DFT results

- Li8Mn3Si4O15 (#5): r²SCAN+U crystal density 3.09 g/cm^3, decomposition energy (negative if stable) 21 meV per atom
- FeNiGe (Pnma), no spin: r²SCAN crystal density 9.11 g/cm^3, cohesive energy per atom 4.26 eV/atom, density of states at the Fermi energy 1.011 per eV per atom